Calculated properties

When CuS4SbTl2 in I-4 is calculated with r²SCAN+rVV10, the electron mass (in the ab plane) is 0.58 m_e and the electron mass (along c) is 0.72 m_e. When FeI6Zr in P-31m is calculated with r²SCAN+U+rVV10, the electron mass (in the ab plane) is 1.9 m_e and the electron mass (along c) is 15 m_e. We ran r²SCAN+U on CaCrFMgO4 in C2/c and found that its electron mass (along b) is 4.3 m_e, its electron mass (along a) is 8.1 m_e and its electron mass (normal to the ab plane) is 26 m_e. We ran r²SCAN+U on RbCrF6 in R-3 and found that its electron mass (in the ab plane) is 12 m_e and its electron mass (along c) is 16 m_e. When AgF6Mo in P-1 is calculated with r²SCAN+U, the electron mass (at 5° from b) is 5.4 m_e, the electron mass (at 24° from [10−1]) is 12 m_e and the electron mass (at 10° from the normal to the bc plane) is 26 m_e. When Ca5MnS6 in C2/m is calculated with r2SCAN, the electron mass (at 3° from the normal to the ab plane) is 0.62 m_e and the electron mass (across that direction) is 0.53 m_e. When Bi2FO5Ta in Pca21 is calculated with r2SCAN, the electron mass (along a) is 0.32 m_e, the electron mass (along c) is 0.45 m_e and the electron mass (along b) is 23 m_e. We ran r2SCAN on sodium antimony disulfide (NaSbS2) in C2/m and found that its electron mass (along b) is 0.037 m_e, its electron mass (at 10° from [10−1]) is 0.67 m_e and its electron mass (at 29° from the normal to the ab plane) is 2.4 m_e. When P6Si4Sr3 in P21/m is calculated with r2SCAN, the electron mass (along a) is 0.17 m_e, the electron mass (along b) is 1.6 m_e and the electron mass (normal to the ab plane) is 4.8 m_e. When CsKSb2Zn2 in P-3m1 is calculated with r²SCAN+rVV10, the electron mass (in the ab plane) is 0.39 m_e and the electron mass (along c) is 0.72 m_e. When lanthanum vanadate (LaVO4) in I41/a is calculated with r2SCAN, the electron mass (in the ab plane) is 2.8 m_e and the electron mass (along c) is 6.3 m_e. When TlC3ON3 in C2/c is calculated with r2SCAN, the electron mass (at 15° from the normal to the ab plane) is 2.0 m_e, the electron mass (along b) is 4.7 m_e and the electron mass (at 15° from a) is 10 m_e. When BaBeP2O7 in P-1 is calculated with r2SCAN, the electron mass (at 19° from c) is 0.49 m_e, the electron mass (at 14° from [1−10]) is 0.50 m_e and the electron mass (at 18° from [111]) is 0.57 m_e. When I4PbRa in C2/m is calculated with r²SCAN+rVV10, the electron mass (along b) is 0.23 m_e, the electron mass (at 5° from a) is 0.85 m_e and the electron mass (at 5° from the normal to the ab plane) is 3.0 m_e. We ran r²SCAN+rVV10 on Br6MgZn2 in C2/c and found that its electron mass (at 2° from the normal to the bc plane) is 0.29 m_e and its electron mass (across that direction) is 0.35 m_e. We ran r²SCAN+rVV10 on CaH4I2O10·4H2O in C2/c and found that its electron mass (at 17° from a) is 0.78 m_e, its electron mass (at 17° from the normal to the ab plane) is 0.94 m_e and its electron mass (along b) is 1.0 m_e.